[r2SCAN with HSE06's shift] non-crystalline Hf26.7Y5.1Zr2.4O65.8 (remark: a learned potential made the glass): calculated Tauc gap = 5.42 eV, refractive index at 633 nm = 2.053
[r2SCAN with HSE06's shift] non-crystalline (Zr0.65Ti0.35)O2 (remark: a learned potential made the glass): calculated Tauc gap = 4.28 eV, refractive index at 633 nm = 2.263
[r2SCAN+rVV10] non-crystalline Al29.2P4.5Si3.7O62.5 (remark: a learned potential made the glass): density = 2.902 g/cm³, Young's modulus = 118 GPa, mean coordination of the cations = 4.46, mean bond length = 1.759 Å, formation energy = -3.07 eV/atom
[r2SCAN+rVV10] amorphous Hf42La30Al28 oxynitride with 14% N (remark: a learned potential made the glass): density = 6.931 g/cm³, Young's modulus = 113 GPa, mean coordination of the cations = 5.81, mean bond length = 2.200 Å, formation energy = -3.31 eV/atom
[r2SCAN+rVV10] non-crystalline Hf34.8La3.4O35.8N25.9 (remark: a learned potential made the glass): density = 9.545 g/cm³, Young's modulus = 150 GPa, mean coordination of the cations = 5.94, mean bond length = 2.169 Å, formation energy = -2.84 eV/atom
[r2SCAN] non-crystalline Si38.4B4.3O5.7N51.6 (remark: a learned potential made the glass): static dielectric constant = 7.76
[r2SCAN with HSE06's shift] non-crystalline Si31.9Y9.5O19.3N39.2 (remark: a learned potential made the glass): calculated Tauc gap = 4.42 eV, refractive index at 633 nm = 1.979
[r2SCAN+rVV10] amorphous Bi36Zr35Hf29 oxide (remark: a learned potential made the glass): density = 7.783 g/cm³, Young's modulus = 94.6 GPa, mean coordination of the cations = 5.89, mean bond length = 2.174 Å, formation energy = -2.92 eV/atom
[r2SCAN] non-crystalline germanium-arsenic-tellurium-sulfur (24 at.% Ge, 30 at.% As, 26 at.% Te and 20 at.% S) (remark: a learned potential made the glass): static dielectric constant = 16.2
[r2SCAN] non-crystalline Ca15.6B15.2Si10.3O58.9 (remark: a learned potential made the glass): static dielectric constant = 7.10
[r2SCAN+rVV10] aluminum boron oxide glass (B/(Al+B) = 0.37) (remark: a learned potential made the glass): density = 2.715 g/cm³, Young's modulus = 111 GPa, mean coordination of the cations = 4.03, mean bond length = 1.687 Å, formation energy = -2.95 eV/atom
[r2SCAN with HSE06's shift] non-crystalline arsenic-antimony-tellurium-selenium (24 at.% As, 24 at.% Sb, 29 at.% Te and 23 at.% Se) (remark: a learned potential made the glass; this method failed a lab check: Tauc gap, between like materials): calculated Tauc gap = 0.859 eV
[r2SCAN+rVV10] non-crystalline Al25.4Ca13.5Ba11O25N25 (remark: a learned potential made the glass): density = 3.779 g/cm³, Young's modulus = 87.3 GPa, mean coordination of the cations = 4.79, mean bond length = 2.287 Å, formation energy = -2.15 eV/atom
[r2SCAN+D3] non-crystalline gallium-germanium-antimony-selenium (8 at.% Ga, 24 at.% Ge, 10 at.% Sb and 58 at.% Se) (remark: a learned potential made the glass): formation energy = -0.254 eV/atom
[r2SCAN+rVV10] non-crystalline Al44.8O31.5N23.8 (remark: a learned potential made the glass): density = 3.116 g/cm³, Young's modulus = 205 GPa, mean coordination of the cations = 4.23, mean bond length = 1.846 Å, formation energy = -2.36 eV/atom
[r2SCAN with HSE06's shift] non-crystalline La26.8Ti7.1Nb3.4O62.8 (remark: a learned potential made the glass): calculated Tauc gap = 4.69 eV, refractive index at 633 nm = 2.128
[r2SCAN] amorphous zirconium-tungsten (62 at.% Zr and 38 at.% W) (remark: a learned potential made the glass): density = 10.26 g/cm³, mean coordination = 12.5, mean bond length = 3.087 Å, formation energy = 0.222 eV/atom
[r2SCAN] non-crystalline Si24.7Al17.2O23.8N34.3 (remark: a learned potential made the glass): static dielectric constant = 8.56
[r2SCAN] amorphous Zn65Si15Al13Ga7 oxide (remark: a learned potential made the glass): static dielectric constant = 10.3
[r2SCAN+rVV10] non-crystalline Y37.2Hf2.4O60.5 (remark: a learned potential made the glass): density = 5.397 g/cm³, Young's modulus = 116 GPa, mean coordination of the cations = 6.05, mean bond length = 2.272 Å, formation energy = -3.82 eV/atom
[r2SCAN+rVV10] non-crystalline Si26.1Al6.6B2.1O65.2 (remark: a learned potential made the glass): density = 2.273 g/cm³, Young's modulus = 67.7 GPa, mean coordination of the cations = 3.97, mean bond length = 1.631 Å, formation energy = -2.95 eV/atom
[r2SCAN with HSE06's shift] amorphous Si63N22H8C7 at 2.537 g/cm³ (remark: a learned potential made the glass; this method failed a lab check: refractive index): refractive index at 633 nm = 3.270
[r2SCAN with HSE06's shift] non-crystalline Sn21.5In11.3Ge2.5O64.8 (remark: a learned potential made the glass): refractive index at 633 nm = 2.096
[a learned potential] non-crystalline germanium-arsenic-tellurium-selenium (18 at.% Ge, 27 at.% As, 45.1 at.% Te and 9.9 at.% Se): density = 5.018 g/cm³, number density = 30.63 atoms/nm³, mean coordination = 2.69